crystal & theory & energy from the start [eV] \\
\hline
Si: the Si(001) surface with 2 F and 1 O added, structure aa9057 & PBEsol & -3.58 \\